Compound  Space group  System  Method  Remark  Result
3C-carborundum  -  interstitial carbon (C(i)), in its lowest form at each charge  DFT (r2SCAN)  not checked against measurements  Ω_rel for q = +1 with E_F at the valence-band maximum 12.1 Å³; Ω_rel for q = +1 with E_F at the conduction-band minimum 11.6 Å³; lower bound over defect orientations of the formation energy change per unit tensile biaxial strain in the (001) plane, charge +1, Fermi level at VBM -372 meV/%; largest (most positive) strain derivative of the formation energy among defect orientations, (001) biaxial tension, charge state +1, Fermi level at the valence band maximum -110 meV/%; strain sensitivity of the defect formation energy under [110] uniaxial tensile stress, signed minimum over orientations (q = +1, Fermi level at VBM) -197 meV/%; upper limit over orientations of the formation energy vs. tensile strain slope, uniaxial stress along [110], charge +1, Fermi energy at the valence band edge -59 meV/%
monoclinic hafnium dioxide  No. 14  fluorine–carbon complex (FO–CO), in its lowest form at each charge  hybrid DFT (HSE06)  the pair may not be bound; an unsure charge correction; not checked against measurements  Ω_rel for q = +4 with E_F at the valence-band maximum 1.8 Å³; Ω_rel for q = +4 with E_F at the conduction-band minimum 2.1 Å³